Calculated properties

Compound & Space group & Case & Functional & Remark & Result \\
\hline
amorphous SiO$_{2}$ surface carrying 4.1 × 10¹⁴ OH/cm² & - & band of the Si-O stretch of O bonded to Hf and Si (mixed with the C-C stretch of CH3 bonded to C; the higher in wavenumber of 2 such; one mode per cell) at the reacting site before the step (O)2Hf(NEtMe)2* + H2O → (O)2Hf(NEtMe)(OH)* + HNEtMe (earlier: Hf(NEtMe)4 binds at O-H and loses NEtMe as HNEtMe, then the grafted group loses NEtMe as HNEtMe to another O-H), 1.5 nm² cell & rev-vdW-DF2 & one small patch, and a learned potential made the glass & mean bond distance of the stretching bonds 1.612 Å \\
W(110) slab with a p(2×1) array of O adatoms in threefold-coordinated hollows (½ monolayer) & - & C atom (in C2H6N; bonded to 3 H and N; one of 2 alike) of the adsorbed product of the step SiMe3(NMe2) → SiMe3* + NMe2*, coverage 0.88 per nm² & r2SCAN on r2SCAN+rVV10 geometries & the product may have lower forms & Bader charge on C in the ground state 0.36 e; QTAIM charge of C in the presence of the core hole, including the hole's charge -0.76 e; number of electrons gained by the adsorbate on core-hole formation from Bader analysis, which overestimates the charge transfer 0.44; initial-state ΔBE(C 1s) range across like atoms (max − min) 0.30 eV \\
Ni2Al3 & P-3m1 & Hf migration by the vacancy mechanism, starting from Hf on Ni's site and a vacancy of Ni, whose lowest pair has Hf moved to Al's site & PBEsol on r2SCAN geometries & not checked against measurements; may not be converged with the cell's size; the host rearranges differently round the pair and the lone vacancy & impurity–vacancy binding energy (positive if attractive) 1.65 eV \\
thermal ALD of TiSi on Si-terminated TiSi(210) (axes b < c < a) from Ti(C6H6)2, then SiCl4, then H2 & - & doses: 10 Pa for 2 s then 100 Pa for 10 s then 100 Pa for 10 s, with 5 s purges & a mean-field microkinetic model on RPBE//rev-vdW-DF2 (worse than guessing on published processes) & this model missed its lab check; the model has no sink for the precursor's carbon, so any that stays limits growth; some by-products' volatility is assumed; no growth of TiSi; that may be false, as this functional puts deposition too far uphill & net Si growth per cycle at 400 °C 0.00 atoms/nm²; net Ti growth per cycle at 400 °C 0.00 atoms/nm² \\